With r²SCAN, we obtain for Nb-site Os (Os$_{Nb}$) in niobium subnitride (P$\bar{3}$1m) (remark: not checked against measurements) a solution energy of Os relative to bulk Os and bulk Nb of 2.70 eV. With r²SCAN, we obtain for an O atom (bonded to 1 In and 3 Zn; 3.47 Å from the defect) at an O vacancy (charge +2; the missing O was bonded to 4 Zn; nearest metals Zn at 1.5 Å, Zn at 1.9 Å, Zn at 2.8 Å, Zn at 2.9 Å and Zn at 3.0 Å) in amorphous In-Zn oxide (In:Zn = 1:3) (remark: such values missed their lab check; a learned potential made the glass; includes a lasting rearrangement of the glass) an electric quadrupole coupling constant C_Q of the O-17 nucleus of 1.56 MHz and an asymmetry parameter η of the electric field gradient tensor of 0.60. Calculations on the band of the bend of OH bonded to Hf and Si (one mode per cell) at the reacting site before the step O-HfCl3* + tBuOH → O-HfCl2(OtBu)* + HCl (earlier: HfCl4 binds at O-H and loses Cl as HCl) on α-cristobalite SiO2(101) with 4.9 single silanols per nm² (1.6 nm² cell) with r2SCAN+rVV10 (remark: not checked against measurements) yield an infrared intensity per cell for polarization perpendicular to the surface of 110 km/mol. Calculations on the etch step *PH2 + *PH → *P + PH3(g) (PH3 forming from PH2 and a neighbouring PH; once the site has reacted with 3 HCl) on pristine GaP(110) (1.25 nm² surface cell) with rev-vdW-DF2//r2SCAN+rVV10 (remark: not checked against measurements; the initial surface may have a lower form) yield an activation energy E$_a$ of 1.69 eV.